First-principles data

crystal & symmetry & case & functional & average distance from each atom to its closest neighbor [Å] & distance between the top and bottom atomic planes of the slab [Å] & minimum distance between any two atoms [Å] \\
\hline
(110) Sn₃Au surface & P4/mmm, no. 123 & 8.4 Å film & PBEsol & 2.806 & 6.421 & 2.715 \\
VSiC2 & P3m1 & (11-20) surface, 6.2 Å film & PBEsol & 1.843 & 4.816 & 1.791 \\